## C6H4S4 in P-1, at 2 GPa
r2SCAN+D3(BJ) results
calculated smallest direct gap: 1.639 eV

## O11SrTa4 in P6322, hexagonal, at p = 8 GPa
HSE06 results
calculated smallest direct gap: 5.363 eV